Calculated properties

Compound & Symmetry & System & Theory & Remark & Substitutional energy [eV] \\
\hline
YPd$_{4}$Au$_{3}$ & No. 51 & point defect Ag$_{\mathrm{Au}}$ (site 2 of 3), substituted fraction x = 1/12 & MS0 & doubtful: it includes the strain energy of another functional's geometry & 0.39 \\
Mg3BN3 & P4/mmm & C substituting for B, 1 in 8 & GGA-PBEsol & - & 2.80 \\